{"compound": "Au (gold)", "space_group": "Fm-3m", "system": "impurity-diffusion jump of one magnesium atom into a neighboring gold vacancy, 2.92 Å jump with fractional vector 0, 0.5, 0.5", "method": "r2SCAN + a wind-force scattering model", "remark": "this method missed its lab check; the calculated sign isn't robust", "electron-wind parameter K = ρZ_wind for I ∥ jump vector, counted negative when the wind drives the atom along the electron flow [μΩ cm]": -5}
{"compound": "a free-standing (111) film of 5 cation layers cut from monoclinic (P21/c) ZrO2", "system": "with 2 × (O replaced by NH) on each face per 49 Å² cell", "method": "r2SCAN on r2SCAN+rVV10 geometries", "remark": "not checked against measurements; sensitive to the arrangement of H", "magnitude of the vacuum-level step across the film [eV]": 0.00}
{"compound": "amorphous Al₂O₃ with 7.2 OH/nm²", "system": "reaction O-H* + Mo(MeCp)(CO)2(NO) → O-Mo(CO)2(NO)* + MeCpH (Mo(MeCp)(CO)2(NO) = dicarbonyl(methylcyclopentadienyl)(nitrosyl)molybdenum) at a full inhibitor layer of acetic acid (bound by AcOH + OH* → C2H3O2* + H2O; 5.4 per nm²), less one molecule per cell,, 1.11 nm² cell", "method": "rev-vdW-DF2//r2SCAN+rVV10", "remark": "not checked against measurements; one patch of a glass that a learned potential made; the reference layer relaxed to a lower form; the slab has a lower form", "E(adsorbed products) − E(separated reactants) [eV]": 1.63, "ΔE, separated reactants → separated products [eV]": 2.07}
{"compound": "gaseous RuHF3⁻", "system": "quartet, anion of: trifluorohydridoruthenium", "method": "ωB97X-D3(BJ)", "vibrational zero-point energy [eV]": 0.329, "lowest harmonic vibrational wavenumber [cm-1]": 152, "maximum harmonic vibrational wavenumber [cm-1]": 1948}
{"compound": "Mo(110) with 0.9 F/nm² on the terrace", "system": "etch step *MoO2 + *F → MoO2F(g) (the Mo is an adatom, and takes F from the terrace), 1.12 nm² cell", "method": "rev-vdW-DF2//r2SCAN+rVV10", "remark": "not checked against measurements", "energy change of the surface reaction up to the adsorbed products, without desorption [eV]": 0.35, "reaction energy to the adsorbed product in its most stable configuration found [eV]": -0.14}
{"compound": "CH₃C(CH₂)OH* → CH₃C(CH)OH* + H* on Ru(10-15)", "method": "harmonic transition-state theory on rev-vdW-DF2", "remark": "this method missed its lab check on barriers", "base-10 logarithm of the forward reaction rate constant in s⁻¹ at 200 °C": 8.8, "base-10 logarithm of the forward reaction rate constant in s⁻¹ at 300 °C": 9.5, "base-10 logarithm of the forward reaction rate constant in s⁻¹ at 400 °C": 10.0, "log10(k_rev/s⁻¹) at 300 °C, per site at unit coverages": 7.1, "log10 of the reactive sticking coefficient at 300 °C": 0.0}
{"compound": "the gas-phase dissociative electron attachment e⁻ + GaCl(NH2) → GaCl + NH2⁻", "method": "r2SCAN-D4//ωB97X-D3(BJ)", "remark": "not checked against measurements", "thermodynamic threshold (T = 0 K) [eV]": 0.88}
{"compound": "the gas-phase reaction SiCl3(NH2) → SiCl3 + NH2", "method": "ωB97M(2)//PBE0-D3(BJ)", "remark": "not checked against measurements", "bond dissociation enthalpy at 298 K [kJ/mol]": 465.3}